Computed values

Formula; System; Functional; Remark; +1/0 CTL referenced to the VBM of amorphous La₂O₃ [eV]
H interstitial near the amorphous La₂O₃/amorphous SiO₂ interface; depth of 2.4 Å in amorphous SiO₂ from interface 1, 1 O neighbor(s) in charge state +1, 1 Si neighbor(s) in charge state -1; HISS; "one site in one model; a metastable level in HSE06; the same calculation in HSE06 missed its lab check"; 4.15